Simulation summary

Ta$_2$VCN$_2$ in Cm, no. 8, at the lattice parameters of Ta$_2$NbCN$_2$ by r2SCAN => near-Fermi-level density of states (DOS, window half-width ≈ 0.2 eV) 0.596 states/eV per atom, ρ × λ (directional average) 13.26 10⁻¹⁶ Ω m²
KAlTe$_2$ in C2, no. 5 by PBEsol => bulk modulus B$_0$ 11 GPa
RbBiO$_2$ in C2/c, no. 15 by r2SCAN => mean atomic volume 21.4 Å3/atom
Cd$_2$SiTe$_4$ in I$\bar{4}$2m, no. 121 by GAM => second-order elastic constant C$_{13}$ 17.85 GPa, second-order elastic constant C$_{33}$ 30.76 GPa, second-order elastic constant C$_{44}$ 15.94 GPa, Poisson's ratio (Voigt–Reuss–Hill average) 0.277, longitudinal sound velocity v$_l$ (polycrystalline) 2.737 km/s, shear sound speed (polycrystalline) 1.521 km/s
CsK$_2$AsO$_4$ in I$\bar{4}$2m, no. 121, P = 5 GPa by DD-RSH-CAM => calculated VBM–CBM gap 8.37 eV
MgCdTe$_2$ in Pmc2$_1$, no. 26 by PBEsol => static k value 9.4
TiSnTeSSe$_2$ in P1, no. 1 by PBEsol => mean atomic volume 28.9 Å3/atom
AgCu3Al4 in Cmmm by PBEsol => formation energy -0.12 eV/atom
YScS$_2$ in Cm, no. 8 by MACE-MPA-0 (machine-learned potential) => ω$_{max}$(Γ) of the simulation cell 301.4 cm⁻¹
Y$_3$Au$_2$Ga in P4/mmm, no. 123, uniaxially strained by -0.75% along [100] by HSE12s+SOC => near-Fermi-level density of states (DOS, window half-width ≈ 0.2 eV) 0.460 states/eV per atom, E$_{strain}$ 0.240 meV per atom, uniaxial stress σ (positive in tension) -0.657 GPa
Li$_2$Ba$_2$PAs in P$\bar{6}$m2, no. 187 by MACE-MPA-0 (machine-learned potential) => second-order elastic constant C$_{44}$ 26.52 GPa, Poisson's ratio (Voigt–Reuss–Hill average) 0.259, longitudinal sound velocity v$_l$ (polycrystalline) 4.336 km/s, shear sound speed (polycrystalline) 2.474 km/s, θ$_D$ from the mean sound velocity 275.2 K
Na$_2$SnF$_6$ in P$\bar{3}$1m, no. 162 by HSE06 => mean atomic volume 13.8 Å3/atom
Nb$_6$ReAl in Pm$\bar{3}$, no. 200 by rev-vdW-DF2 (remark: doubtful: it includes the strain energy of another functional's geometry) => formation energy -0.19 eV/atom
Sn6Si3Ge in R3m, +0.5% uniaxial strain along [11-20] by PBEsol => E$_{strain}$ 0.188 meV per atom, uniaxial stress σ (positive in tension) 0.417 GPa
LaPd$_2$Al$_3$ in P6/mmm, no. 191 by MACE-MPA-0 (machine-learned potential) => formation energy -0.84 eV/atom
Au2SnGeAs2 in P1 by r2SCAN+D3(BJ)-ATM => ΔE$_{mix}$ vs. C2 AuSnAs and C2 AuGeAs 11.84 meV per atom
Mg$_2$SnGeS$_6$ in R3, no. 146 by HSE06 => mean atomic volume 19.9 Å3/atom
TiNbPt6 in P4/mmm by PBEsol => mean atomic volume 15.1 Å3/atom
W$_3$Ti in Fm$\bar{3}$m, no. 225 by PBEsol => mean atomic volume 15.5 Å3/atom
Mg$_4$SSe$_3$ in Cm, no. 8 by r2SCAN => formation energy -1.52 eV/atom
Ru$_2$Co$_3$Ag in P4/mmm, no. 123 by vdW-DF2 => calculated VBM–CBM gap 0.00 eV
YScInN3 in P3m1, -1% biaxial strain in the (0001) plane by DD-RSH-CAM => calculated lowest direct band-gap energy E$_{dir}$ 3.156 eV
Al$_2$Se$_3$ in R$\bar{3}$, no. 148 by EV93 => calculated lowest direct band-gap energy E$_{dir}$ 1.491 eV [experiment: Al2Se3 (wurtzite, P63mc): band gap 3.1 eV (298 K)]
SrAgCuGe$_2$ in I$\bar{4}$m2, no. 119 by r2SCAN => phonon-limited basal-plane resistivity at 300 K 16.18 uOhm cm, ρ$_c$ (phonon-limited, 300 K) 8.842 uOhm cm, electron-phonon coupling strength λ 0.346, electronic MFP λ$_e$ (T = 300 K) 11.28 nm